Calculated properties

two-Al-backed O dangling-bond trap near the amorphous Al₂O₃/single-layer MoS₂ interface, 1.3 Å into the amorphous Al2O3 from interface 1 / TASK (remark: one site in one model; one charge is only metastable; the defect moves or rebonds away from this site; the same calculation in HSE06 missed its lab check) / trap level Et(0/-1) measured from EV of the MoS₂ monolayer: -0.06 eV
S vacancy with added Cl near the interface of amorphous SiO₂ on monolayer MoS₂, 1.5 Å into the monolayer MoS2 from interface 1 / r2SCAN+rVV10 (remark: one site in one model; one charge is only metastable; the same calculation in HSE06 missed its lab check) / trap level Et(0/-1) measured from EV of the MoS₂ monolayer: 1.87 eV
an S vacancy with added 2 F near the interface of amorphous HfO2 on monolayer MoS2, 1.5 Å into the monolayer MoS2 from interface 1 / r2SCAN+rVV10 (remark: one site in one model; one charge is only metastable; the same calculation in HSE06 missed its lab check) / trap level Et(-1/-2) measured from EV of the MoS₂ monolayer: 1.85 eV / trap level Et(-2/-3) measured from EV of the MoS₂ monolayer: 2.24 eV